Computed values

BaBr2H6N2 (R-3m) was studied in r²SCAN+rVV10, where its first-neighbor distance r(N–H) equals 1.02 Å, its first-neighbor distance r(H–Br) equals 2.73 Å and its first-neighbor distance r(Ba–N) equals 2.94 Å. S_i diffusion in germanium (Ge) (charge state 0) was studied in HSE06, where its migration barrier for 3D percolation equals 1.54 eV. the (1-10) P15Sr surface (P-1) (top layer P, then 2 P (out of 5 P), 2 P, P, 3 P (out of 5 P) and 3 P) was studied in r²SCAN+rVV10, where its surface energy γ equals 0.38 J/m^2. Within HSE06, the (Mg_Zr–Mg_Zr) defect complex in monoclinic zirconium oxide (remark: the host may rearrange around Mg_Zr–Mg_Zr(-1)) is found to have a total magnetic moment in charge state -1 of 1 μB. Within HSE06, a disordered solid solution of BeTe0.631Se0.369 (F-43m) is found to have a calculated band gap E_g of 2.78 eV. Within r²SCAN with HSE06 band edges, the point defect S_Zn in Cd2S3Zn (Imm2) is found to have a (2-/-) double acceptor level above the valence band of 1.85 eV and a (2-/-) double acceptor level below the conduction band of 0.51 eV. The point defect Li_Ca in Ca3O7Ti2 (Cmc21) (Wyckoff position 8b at (0.19, 0.24, 0.08), most favourable chemical potential limit for the defect) was studied in r²SCAN with HSE06 band edges, where its E_f(q = +1, E_F = E_VBM) equals 0.90 eV and its E_f(q = -1, E_F = E_VBM) equals 2.88 eV. Within r²SCAN with HSE06 band edges, O vacancy in Ca3Zn3Te2O12 (Ia-3d) (remark: further charges may be stable) is found to have an emission linewidth at 300 K for electron capture by the +2 charge state of 0.68 eV.